Q: What does BEEF-vdW give for rock-salt EuSe?
A: The isotropic modulus of rigidity is 29.3 GPa, the isotropic Young's modulus is 69.8 GPa, the Poisson coefficient ν in the isotropic approximation is 0.191, the second-order elastic constant C11 is 98.2 GPa, the second-order elastic constant C12 is 7.3 GPa and the second-order elastic constant C13 is 7.3 GPa.
Experimentally, it has a C11 of 116 GPa (cubic, 77 K) and a C12 of 12 GPa (cubic, 77 K).